First-principles data

When MoF6 on a (2×1)-O overlayer at threefold hollows on W(110), θ_O = 1/2 ML (coverage 0.88 per nm², reacted: split into MoF5 (on O and W) and F (on W), 1 Mo-F bond opened) is calculated with rev-vdW-DF2 (remark: not checked against measurements; other products may be lower), the reactive adsorption energy relative to the gas-phase molecule (negative = exothermic) is -1.55 eV. We ran r²SCAN + Landauer transport on the fcc Cu Σ3(111)[1-10] symmetric tilt GB (coherent twin) with H solute (solute in interstitial positions, 6.02 per nm² of boundary area) (remark: this method missed its lab check on pure metals' clean boundaries; the solute hardly binds there; the solute's site lies off the boundary plane; may not be converged) and found that its impurity-induced excess boundary resistance (resistance × area) is 0.0927 fΩ m², its specific resistance (resistance × area) is 0.118 fΩ m², its 1 − T̄ (T̄ = mean electron transmission probability) is 11.6 % and its Landauer G/A is 0.9863 ×10¹⁵ S/m².